At the r²SCAN level, a (101) slab of α-titanium monoxide (C2/m) shows a vacuum work function of 2.73 eV. In the lab, TiO (phase not stated) shows a work function of 4.7 eV (photoemission spectroscopy).
According to the Boltzmann equation for a metal (r²SCAN, scaled by Ziman's formula, with PBEsol's spin-orbit correction), B4Hf2NZr (R-3m) (spin-orbit: if heavy) has a r2SCAN Ziman electron-phonon resistivity at 77 K, SOC-corrected where applicable of 1.09 μΩ-cm.
According to PBEsol, Al6Co12MnZnZr6 (R-3) has an incompressibility of 167 GPa.
According to r²SCAN+U, Cu2NaO4V (Pmn2_1) has a mass per unit volume of 4.41 g/cm^3 and an energy relative to competing phases of 43 meV/atom.
According to Boltzmann equation in PET-MAD, on a structure that the potential relaxed and DFT didn't, Be2SSe (R3m) (temperature: 300) has a ratio of coherences' conductivity κC to total lattice thermal conductivity at 300 K (Boltzmann equation, machine-learned force field) of 0.22 %, a Γ_4ph/Γ_total of heat-carrying modes (300 K, BTE, ML potential) of 4.5 %, a MLIP-BTE mean free path Λ50 at 50% thermal conductivity accumulation at 300 K of 144.4 nm, a κL along a at 300 K (MLIP, BTE) of 83.89 W/(m·K), a bb component of the lattice thermal conductivity tensor at 300 K (BTE with MLIP force constants) of 83.89 W/(m·K) and a phonon thermal conductivity along the c axis at 300 K from the BTE with an ML potential of 54.23 W/(m·K).
At the r²SCAN+rVV10 level, a (100) slab of (C2H6)(CH4)(HCl)2(PClF2) (P1) (remark: perhaps lowered by a distortion) shows a surface energy of 0.09 J m⁻².
According to Boltzmann equation in PET-MAD, on a structure that the potential relaxed and DFT didn't, Bi2PbTe4 (R-3m) (temperature: 300) has a mean lattice thermal conductivity κL at 300 K (BTE, machine learning potential) of 1.07 W/(m·K), a largest eigenvalue of the κl tensor at 300 K (MLIP + BTE) of 1.37 W/(m·K), a lowest principal lattice thermal conductivity (LTC) at 300 K from a phonon BTE calculation with a machine learning potential (MLP) of 0.46 W/(m·K), a max/min LTC anisotropy at 300 K (MLIP-BTE) of 3.00, a direction-averaged LTC in the isotopically pure limit at 300 K (MLP-based phonon BTE) of 1.07 W/(m·K) and a mean relative phonon linewidth at 300 K (BTE, machine-learning potential) of 3.30 %.
At the r²SCAN level, AgAl4Ge2Na2 (I4/mmm) (spin-orbit: if heavy) shows a r2SCAN resistivity of a square wire of width 8 nm at 300 K, including any spin-orbit correction of 34.8 μΩ-cm.
According to r²SCAN, with a whole hole, 2H-CoCuO2 has a full-core-hole (FCH) O 1s photoabsorption cross section at the lowest-energy peak of 1.523 Mb, a full-core-hole first-peak position in O 1s XAS of 531.6 eV, a position of the first maximum in the first derivative of the full-core-hole O K-edge XAS spectrum of 531.1 eV and an O K-edge XAS energy at maximum intensity, E_max (FCH) of 531.6 eV.
At the r²SCAN level, LiPd2Ru9 (P-6m2) shows a G of 107 GPa and an E-modulus of 278 GPa.
At the HSE06 with spin-orbit coupling level, GeSSnTe (R3m) shows a coefficient of the k-linear term in the conduction-band-edge spin splitting calculated with HSE06 of 1.22 eV Å, a HSE06-calculated overall uniaxial share of spin polarisation at the conduction band edge of 41 %, an offset of the smallest direct gap above the band gap from the HSE06 hybrid functional with spin-orbit interaction of 0.14 eV, a HSE06-calculated overall uniaxial share of spin polarisation at the valence band edge of 50 % and a valley splitting at the valence band maximum (HSE06) of 0.000 meV.
According to r²SCAN+rVV10, Au3Te4V (P-43m) has a mass per unit volume of 8.12 g/cm^3, an energy relative to competing phases of 104 meV/atom and a cohesion energy of 3.44 eV atom⁻¹.